## InRh₄Se₈ (I4̄m2, tetragonal), point defect S_Se (4-fold site), substitution level 1/16
PBEsol results
density of states N(E) averaged over approximately EF ± 0.4 eV: 0.538 states/eV per atom